We ran HSE06 on r²SCAN geometries on an In atom (bonded to 6 O; 3.90 Å from the defect) at interstitial H (charge -1; as a hydroxyl; nearest metals In at 2.6 Å, In at 2.7 Å, In at 3.0 Å, In at 3.1 Å and In at 3.2 Å) in amorphous In2O3 (remark: such values missed their lab check, which had only other elements; a learned potential made the glass; it may ionize in a larger cell; metals trap two of the electrons, and in HSE06 such forms are almost never as stable as charge +1; includes a lasting rearrangement of the glass) and found that its C_Q (e²qQ/h) of ¹¹⁵In is 140 MHz.
We ran r2SCAN on an In atom (with a share of the trapped electrons; neighbours O at 2.18, 2.25 and 2.27 Å; nearest metal Zn at 2.56 Å; 3.16 Å from the defect) at an O vacancy holding one H (charge -1; as H on metal; the missing O was bonded to 2 In and 2 Zn; nearest metals Zn at 1.9 Å, In at 2.1 Å, In at 2.1 Å, Zn at 2.5 Å and In at 3.2 Å) in amorphous In-Ga-Zn oxide (In:Ga:Zn = 5:1:6) (remark: such values missed their lab check, which had only other elements; a learned potential made the glass; it may ionize in a larger cell; metals trap two of the electrons, and in HSE06 such forms are almost never as stable as charge +1) and found that its C_Q (e²qQ/h) of ¹¹⁵In is -336 MHz and its η (EFG) is 0.80.